Simulation summary

crystal, space group, case, method, result, observed
BaRu2SiP, I4mm, -1% uniaxial strain along [001], DFT (r2SCAN), N(E) within ~0.2 eV of E_F 0.404 states/eV per atom; elastic strain energy 0.342 meV atom⁻¹; tension-positive uniaxial stress -0.621 GPa, -
ScTaCoSi2, #12, "(010) biaxial strain, ε_∥ = +2%, ε_⊥ = 0", MS-B86bl, N(E) within ~0.2 eV of E_F 0.650 states/eV per atom, -
Zr2CoNi, #38, [001] axis strained uniaxially by -1%, DFT (r2SCAN), N(E) within ~0.2 eV of E_F 0.831 states/eV per atom; ⟨v_F⟩ 3.055 10⁵ m/s; elastic strain energy 0.417 meV atom⁻¹; tension-positive uniaxial stress -0.797 GPa, -
NaCl-type plutonium monoarsenide, -, -, LDA (VWN), N(E) within ~0.2 eV of E_F 3.868 states/eV per atom; ⟨v_F⟩ 0.695 10⁵ m/s; spin polarization near the Fermi level 97.55 %; highest spin magnetic moment among all atomic sites 4.729 μ_B, ordered moment 0.58 μB (for Pu)
WCo5, #65, -, vdW-DF-cx, N(E) within ~0.2 eV of E_F 1.263 states/eV per atom; spin polarization near the Fermi level -28.96 %; highest spin magnetic moment among all atomic sites 1.171 μ_B, -
Sr4Se3, #166, -, LDA (VWN), N(E) within ~0.2 eV of E_F 0.302 states/eV per atom, -
In3B2SbAs4, Imm2, -, DFT (r2SCAN), N(E) within ~0.2 eV of E_F 0.115 states/eV per atom, -
La4GeAsTe2, P2/m, -1% biaxial strain in the (010) plane, hybrid DFT (HSE06), "N(E) within ~0.2 eV of E_F 0.275 states/eV per atom; elastic strain energy 2.418 meV atom⁻¹; average in-plane normal stress (+ tensile, − compressive) -1.241 GPa", -
SrNi2Sb2, I4/mmm, -, DFT (r2SCAN), N(E) within ~0.2 eV of E_F 0.478 states/eV per atom, -
HgBiSb, #12, -, MN12-SX, N(E) within ~0.2 eV of E_F 0.256 states/eV per atom, -
CaMg2AgSi, #107, at the lattice parameters of BaMg2AgSi, DFT-PBEsol, N(E) within ~0.2 eV of E_F 0.428 states/eV per atom, -
CoPtNi2Si4, #107, -, LDA (VWN), N(E) within ~0.2 eV of E_F 0.361 states/eV per atom, -